{"formula": "Zr2Pt2Se5Te3", "sg": "Pm", "xc": "r2SCAN+rVV10", "calculated band gap [eV]": 0.00}
{"formula": "Nb10PdPt intermetallic", "sg": "C2/m, #12", "xc": "DFT (PBEsol)", "remark": "without LO-TO splitting", "top optical phonon [cm-1]": 243}
{"formula": "magnesium lead zinc telluride (MgPbZn2Te4)", "sg": "Amm2, #38", "xc": "DFT (PBEsol)", "volume [Å³/atom]": 33.5}
{"formula": "strontium manganese iridium arsenide (SrMnIrAs2)", "sg": "F222, #22", "case": "-0.8% uniaxial deformation along [001]", "xc": "SevenNet-l3i5 (machine-learned potential)", "energy relative to the unstrained cell [meV/atom]": 0.262, "uniaxial stress, positive in tension [GPa]": -0.514}
{"formula": "RhPd3Cu4 intermetallic", "sg": "I4/mmm, #139", "xc": "DFT (r2SCAN)", "remark": "without LO-TO splitting", "top optical phonon [cm-1]": 227}
{"formula": "Al2YBP4", "sg": "Imm2, #44", "xc": "N12", "remark": "doubtful: it includes the strain energy of another functional's geometry", "energy of formation [eV/atom]": -0.09}
{"formula": "Al3In4P6Sb", "sg": "R3m, #160", "case": "using the In4Al3As6Sb cell parameters", "xc": "hybrid DFT (HSE06)", "calculated smallest direct gap [eV]": 0.690}
{"formula": "cobalt titanium chloride (CoTiCl6)", "sg": "R-3, #148", "xc": "SevenNet-l3i5 (machine-learned potential)", "energy of formation [eV/atom]": -1.10}
{"formula": "HgMg7S6Se2", "sg": "P3m1", "xc": "HLE16", "hole mass (harmonic mean over directions) [m_e]": 0.772}
{"formula": "paramontroseite VO2", "sg": "Pnma, #62", "case": "biaxially strained by -2.4% in the (010) plane", "xc": "hybrid DFT (HSE06)", "remark": "doubtful", "calculated band gap [eV]": 0.76, "observed": "unstrained VO2 (phase not stated): band gap 0.6 eV (insulating phase)"}
{"formula": "Zn3Cd3S2Te4", "sg": "P3m1, #156", "xc": "r2SCANh", "calculated smallest direct gap [eV]": 0.945}
{"formula": "Cr3Au5 intermetallic", "sg": "Cmmm, #65", "xc": "DFT (PBEsol)", "remark": "not the ground state", "net moment [μB/atom]": 1.51}
{"formula": "AlGa2BN4", "sg": "Pm, #6", "xc": "DFT (PBEsol)", "lowest optical phonon at the zone centre (negative if imaginary) [cm⁻¹]": -118.1}
{"formula": "Sc8Fe3RuPd4 intermetallic", "sg": "I4/mmm, #139", "case": "at 6 GPa", "xc": "TM", "density of states within about 0.4 eV of the Fermi level [states/eV per atom]": 0.364}
{"formula": "vanadium nickel germanide (VNi7Ge2)", "sg": "I4/mmm, #139", "case": "at 6 GPa", "xc": "DFT (r2SCAN)", "density of states within about 0.2 eV of the Fermi level [states/eV per atom]": 0.422}
{"formula": "vanadium silicide (VSi)", "sg": "P213, #198", "xc": "DFT (PBEsol)", "density of states within about 0.2 eV of the Fermi level [states/eV per atom]": 0.494, "shear modulus (Hill average) [GPa]": 91.43, "Young's modulus (Hill average) [GPa]": 236.7, "elastic constant C11 [GPa]": 330.1, "elastic constant C12 [GPa]": 122.9, "elastic constant C44 [GPa]": 84.11}
{"formula": "BeLi2SiTe4", "sg": "P1, #1", "xc": "DFT (LDA)", "remark": "doubtful: it includes the strain energy of another functional's geometry", "energy relative to the I-4 order [meV/atom]": 131.7}
{"formula": "baddeleyite TiO2", "case": "+2% uniaxial deformation along [010]", "xc": "PET-OMat-S (machine-learned potential)", "energy relative to the unstrained cell [meV/atom]": 2.939, "uniaxial stress, positive in tension [GPa]": 4.760}
{"formula": "CsHSb2MoO9", "sg": "P21/c, #14", "case": "using the CsHP2MoO9 cell parameters", "xc": "DFT (r2SCAN)", "calculated band gap [eV]": 2.62}
{"formula": "ordered Cs0.5Na0.5Br", "sg": "P4/nmm, #129", "xc": "HSE12s", "volume [Å³/atom]": 39.2}
{"formula": "Ag6TeO6", "sg": "R-3, #148", "xc": "hybrid DFT (HSE06)", "calculated smallest direct gap [eV]": 1.817}
{"formula": "In4Ga3As4Sb3", "sg": "R3m, #160", "case": "biaxially strained by -1% in the (0001) plane", "xc": "DFT (r2SCAN)", "volume [Å³/atom]": 28.2}
{"formula": "Al4Ga2N3As3", "sg": "Cm, #8", "case": "+2% [010] uniaxial strain, lateral dimensions fixed", "xc": "DFT (PBEsol)", "density of states within about 0.4 eV of the Fermi level [states/eV per atom]": 0.113, "energy relative to the unstrained cell [meV/atom]": 3.356, "uniaxial stress, positive in tension [GPa]": 3.287}
{"formula": "In2Ga3As3Sb2", "sg": "R3m", "xc": "PET-OMAD-S (machine-learned potential)", "shear modulus (Hill average) [GPa]": 24.19, "Young's modulus (Hill average) [GPa]": 62.69, "elastic constant C11 [GPa]": 86.13, "elastic constant C12 [GPa]": 32.93, "elastic constant C13 [GPa]": 30.11, "elastic constant C33 [GPa]": 103.0}
{"formula": "AuNi2In2 intermetallic", "sg": "I4mm, #107", "xc": "rMS-RPBEl", "density of states within about 0.2 eV of the Fermi level [states/eV per atom]": 0.899}
{"formula": "2H delafossite AlCuO2", "case": "biaxially strained by +1.5% in the (10-10) plane", "xc": "PBEsol+DMFT", "largest lasting moment of a d shell in the paramagnet [μB]": 0.008, "largest instantaneous moment of a d shell [μB]": 0.354}
{"formula": "ordered Ga0.5Al0.5P0.75Sb0.25", "sg": "Cm, #8", "xc": "DFT (PBEsol)", "remark": "doubtful", "mean electron mass [m_e]": 0.30}
{"formula": "CaPbSeO6", "sg": "P312", "xc": "DFT (r2SCAN)", "calculated band gap [eV]": 2.01}
{"formula": "LuZrBi intermetallic", "sg": "P4/nmm, #129", "xc": "PET-OMat-S (machine-learned potential)", "volume [Å³/atom]": 26.2}
{"formula": "copper lead tungsten telluride (Cu6PbWTe8)", "sg": "F-43m, #216", "xc": "DFT (PBEsol)", "volume [Å³/atom]": 26.7}
{"formula": "Cs3FeSe4", "sg": "I4/mmm", "xc": "vdW-DF-C09", "remark": "not the ground state", "density of states within about 0.2 eV of the Fermi level [states/eV per atom]": 0.771, "spin polarisation near the Fermi level [%]": -27.87, "largest spin moment on one atom [μB]": 2.904}
{"formula": "molybdenum carbide (MoC)", "sg": "F-43m, #216", "xc": "OFR2", "calculated band gap [eV]": 0.00, "observed": "MoC (phase not stated): band gap 0 eV (a metal, no gap)"}